DFT results

r²SCAN gives Ti segregated to the coincidence interface between Ir(111) and TiN(001) (most favorable segregation site, 1 solute per 1.02 nm², supercell with 16:11 surface cells, rotation angle 4.3°, in-plane strains in TiN of 3.6% and 0.3%) (remark: an idealized interface, with no sites tried inside the TiN) a shortest Ti-N distance from the solute of 2.16 Å, a shortest Ti-Ir distance from the solute of 2.70 Å, a Bader charge of the Ti solute of 1.65 e, a Hirshfeld magnetic moment of the Ti solute of 0.00 μB and a Voronoi volume of the Ti solute of 14.4 Å³.